First-principles data

At the PBEsol level, a neutral N-on-C antisite defect (NC) (site 1 of 2) in rhombohedral C3NTi4 (R-3m) (vs. pure elements, 32 atoms/cell) (remark: doubtful: it includes the strain energy of another functional's geometry) shows a ΔEf of -2.0 eV. According to PBE, a (11-20) slab of rhombohedral GaAlSb2 (gallium aluminum antimonide) (R3m) (6.5 Å thick layer) (remark: doubtful: it includes the strain energy of another functional's geometry) has a surface formation energy of 0.6 J m-2. According to LDA, La3Al11 (C2/m) has an electronic density of states near the Fermi level (within about 0.4 eV) of 0.388 states/eV per atom. According to PBE, a pyrite-type O2Sn(001) slab (Pa-3) (10.2 Å thick layer) (remark: doubtful: it includes the strain energy of another functional's geometry) has a surface formation energy of 1.5 J m-2. At the optB88-vdW level, a Bi-for-Se substitution (BiSe) (next to 3 Nb) in trigonal NbS2Se2W (P3m1) (Bi doping level: 25%) shows an electronic density of states near the Fermi level (within about 0.4 eV) of 0.317 states/eV per atom. According to PET-MAD-S 1.6 (machine-learned potential), cubic Li4Mg8Ga3Ag intermetallic (Pm-3m) has a cell volume per atom of 18 A^3/atom. At the LDA level, a (100) slab of tetragonal Pd3Ag intermetallic (I4/mmm) (7.8 Å thick layer) (remark: doubtful) shows an electronic density of states near the Fermi level (within about 0.2 eV) of 1.257 states/eV per atom. At the r²SCAN level, a rhombohedral CHf2N(11-20) slab (R-3m) (4.8 Å thick layer) shows a surface formation energy of 3.7 J m-2. According to PBEsol, the (111) surface of NiSi2 (Fm-3m) (12.4 Å film) has an electron work function of 4.6 eV. In experiments on NiSi2 (Fm-3m), the work function is 5.03 eV. According to PBE, a film, in (110) orientation, of NiZn intermetallic (around 8 angstroms thick, outermost zinc swapped out for mercury) has an electron work function of 4.5 eV. According to r²SCAN, triclinic SSe7Si3Sn (P1) has an average nearest-neighbor distance around Si (CN = 4) of 2.275 Å. At the PBEsol level, a (11-20) slab of rhombohedral InGa4As5 (indium gallium arsenide) (R3m) (6.1 Å thick layer) shows a conduction band minimum below the vacuum level of 4.8 eV. According to PBEsol, orthorhombic Fe2PtNi intermetallic (Pmmm) has an electronic density of states near the Fermi level (within about 0.2 eV) of 0.625 states/eV per atom, an average electron speed at the Fermi level of 4.103 10⁵ m/s, a spin polarization P close to the Fermi level of -44.98 % and a maximum spin magnetic moment on a single atom of 2.732 μ_B. At the LAK level, a two-dimensional crystal of monoclinic InBr3 (indium bromide) (C2/m) (2-layer slab) shows a calculated lowest direct band-gap energy E_dir of 3.745 eV. According to PBEsol, a (11-20) slab of trigonal BaGa4Sn intermetallic (P3m1) (9.5 Å thick layer) has a surface formation energy of 0.6 J m-2. At the Stillinger-Weber (force field) level, the (10-10) surface of Cd3Zn3TeS2Se3 (P31m) (12.6 Å film) shows a surface formation energy of 0.9 J m-2. According to PET-OMAD-S (machine-learned potential), orthorhombic Rb2S3 (rubidium sulfide) (Cmc2_1) has a formation energy per atom of -0.8 eV/atom. According to PBEsol, a P-for-Ge substitution (PGe) (site 9 of 12) in rhombohedral CGe3 (R3m) (P doping level: 8.33%) has an electronic density of states near the Fermi level (within about 0.4 eV) of 0.178 states/eV per atom. According to r2SCAN+rVV10, a Nb-for-Ta substitution (NbTa) (11-fold site) in monoclinic Ti2TaCo3 intermetallic (Cm) (Nb doping level: 25%) has an electronic density of states near the Fermi level (within about 0.4 eV) of 0.892 states/eV per atom. At the HSEsol level, a 2H-CuGaO2(11-20) slab (5.9 Å thick layer) shows a conduction band minimum below the vacuum level of 3.6 eV. At the PBEsol level, a neutral Ca vacancy (VCa) in anhydrite (CaO4S) (48-atom simulation cell) shows a net μ_spin per cell of 1.999 μ_B and a maximum spin magnetic moment on a single atom of 0.108 μ_B. At the PET-OMat-S (machine-learned potential) level, hexagonal CoZn intermetallic (P6/mmm) shows a single-crystal elastic constant C44 of 34.93 GPa, a VRH Poisson's ratio of 0.297, a longitudinal sound speed in the polycrystalline material of 4.951 km/s, a transverse acoustic velocity vT in polycrystalline form of 2.659 km/s and a θD from elastic constants of 362.3 K. According to PBEsol, the (11-20) surface of Ta2GaC MAX phase (P63/mmc) (4.6 Å film) has an average distance from each atom to its closest neighbor of 2.249 Å, a height difference between the highest and lowest nuclei in the film of 3.025 Å and a shortest nearest-neighbor distance of 2.052 Å. According to r2SCAN+rVV10, a Ni-for-Ag substitution (NiAg) in monoclinic AgCCd2Cl (Pm) (1 of 6 replaced) (remark: doubtful: it includes the strain energy of another functional's geometry) has a ΔE_sub of 0.1 eV.